Computed values

According to r2SCAN, Co3ErFe2 [P6/mmm, #191] has an average vacancy-set energy of 2.45 eV.
At the py-sc-fermi, on r2SCAN's energies with HSE06's band edges level, Mg3HgO4 [Pmn21] shows a common logarithm of the number of conduction electrons per cubic centimetre at 300 K of 17.6, a distance of the Fermi level below the conduction band edge (Ec − EF) at 300 K of 0.06 eV and a common logarithm of the dissolved donor density ND in atoms per cubic centimetre of 18.0.
According to r2SCAN, the (100) surface plane of pseudowollastonite-type O3SiSr has an IE (semilocal DFT) of 5.85 eV and an electron affinity at the semilocal level of 0.52 eV.
According to r2SCAN+rVV10, the (211) surface plane of F4Si [I-43m, #217] has a surface energy of 0.12 J/m^2.